Computed values

formula & space group & system & theory & remark & result \\
\hline
RuTiO3 & R-3m, no. 166 & - & r2SCAN & - & mean atomic volume 10.8 Å^3/atom \\
Fe6C3N2 & R-3m, no. 166 & pressure: 6 GPa & r2SCAN & - & density of states N(E) averaged over approximately E_F ± 0.4 eV 0.758 states/eV per atom \\
Zn3MgSe3Te & Amm2, no. 38 & - & PBEsol & - & cell parameter a 4.116 Å; unit cell dimension b 8.244 Å; cell length c 11.66 Å; calculated density 4.912 g/cm^3; mean nearest-neighbour distance 2.476 Å \\
Ni4Co5Al & P3m1, no. 156 & - & r2SCAN & - & total magnetic moment per atom 1.13 μB/atom \\
CmCl3 & P63/m, no. 176 & [11-20], [1-100] shear strain component = +3.6% & r2SCANh & - & total magnetic moment per atom 1.75 μB/atom \\
SiS & Cmc21 & +2.25% uniaxial strain along [100] & HSE06+D3(BJ) & - & E_strain 5.810 meV/atom; uniaxial stress (tension positive) 3.803 GPa \\
RhSbS & Pmn21, no. 31 & - & MACE-MPA-0 (machine-learned potential) & - & mean atomic volume 19.6 Å^3/atom \\
ZnSnMg2O4 & P2/m, no. 10 & pressure: 16 GPa & HSE06 & - & lowest photon energy hν with α ≥ 10 μm⁻¹ 1.755 eV; reflectance R at λ = 589 nm 26.49 %; index of refraction at 589 nm 2.635; imaginary part of the refractive index at 589 nm 1.060; index of refraction at 193 nm 2.010; imaginary part of the refractive index at 193 nm 1.130 \\
ZnInSiN3 & Cc & on the lattice of ZnInGeN3 & HSE06 & - & calculated bandgap energy 2.48 eV \\
Mg3Sr3SeTeS4 & C2, no. 5 & - & HSE06 & - & mean distance d_avg of the 6 nearest atoms from the Mg site 2.789 Å \\
In5N3As2 & I4/mmm, no. 139 & pressure: 3 GPa & PET-OMAD-S (machine-learned potential) & - & mean atomic volume 17.0 Å^3/atom \\
Na2BeSnP2 & P3m1 & - & N12 & - & enthalpy of formation -0.28 eV atom⁻¹ \\
CoIr4Ru3 & Amm2, no. 38 & uniaxial strain ε = +3% along [100] & r2SCAN & - & cell parameter a 3.897 Å; unit cell dimension b 7.513 Å; cell length c 7.500 Å; calculated density 17.11 g/cm^3; mean nearest-neighbour distance 2.625 Å; shortest Co–neighbor distance in the first coordination shell 2.641 Å \\
Al4CuNi4Ir & Cm, no. 8 & ε_biax = -1.5% in the (100) plane & PBEsol & - & first-shell Cu bond distance (max.) 2.659 Å; out-of-plane strain normal to (100) 1.399 % \\
NiBaO2 & P3121, no. 152 & UUD spin structure & mBEEF & doubtful & relative energy E_rel (ferromagnetic start = 0) 16.00 meV per Ni atom \\
C10H10Cl2CdN6O2 & P-1 & - & GW (G0W0 from PBE) & - & calculated lowest direct bandgap 5.277 eV \\